First-principles data

Q: What does PBE+D3(BJ) give for PbZnSe₂ [R3m]?
A: The formation enthalpy is -0.37 eV per atom.

Q: What does GGA-PBEsol give for Hf₂TiVO₈ [P2/m]?
A: The largest local spin magnetic moment μ_spin is 0.797 Bohr magnetons.

Task: estimate the PBE+D3(BJ) result for hcp Mg (101̄0) [P6₃/mmc] (t_film = 5.5 Å).
Answer: average DOS within approximately ±0.2 eV of the Fermi level 0.515 states/eV per atom

Q: What does PBE+D3 give for eta-AuSn4 [Ccce]?
A: The average DOS within approximately ±0.4 eV of the Fermi level is 0.416 states/eV per atom.

Task: estimate the LDA result for WAl₂ (1 0 0) [Cmmm] (t_film = 3.7 Å).
Answer: mean nearest-neighbour (NN) spacing 2.596 Å, slab thickness between the outermost nuclei 2.422 Å and shortest interatomic distance d_min 2.455 Å

Task: estimate the revPBE+D3(BJ) result for Cu₂GaAlO₄ (112̄0) [P3̄m1] (t_film = 7.4 Å).
Answer: conduction band minimum below the vacuum level 3.67 eV

Q: What does HSE06@PBE give for Bi₂O₂Se (1 0 1) [I4/mmm] (t_film = 7.5 Å)?
A: The conduction band minimum below the vacuum level is 2.86 eV.

Task: estimate the PW91 result for IrNi₂Cu (1 1 0) [Pmmm] (t_film = 8.4 Å).
Answer: average DOS within approximately ±0.2 eV of the Fermi level 1.731 states/eV per atom

Q: What does MACE-MPA-0+D3(BJ) (machine-learned potential) give for BaSr₂ZrTi₂O₉ [P3̄m1]?
A: The bulk modulus B_0 is 169 GPa.

Task: estimate the AM05 result for InScN2 [P3m1].
Answer: theoretical minimum direct energy gap 1.585 eV

Task: estimate the HSE06@PBE result for a sheet of Hf3S4Se2 [C2/m] (1 layer).
Answer: theoretical minimum direct energy gap 1.908 eV

Task: estimate the GGA-PBEsol result for Ca substituting for Y in a sheet of YInSSe2 (25% Ca).
Answer: geometric thickness (center to center of the outermost atoms) 6.394 Å, average distance from the impurity site to the 3 nearest atoms 2.659 Å and ΔA_atom/A_atom -0.908 %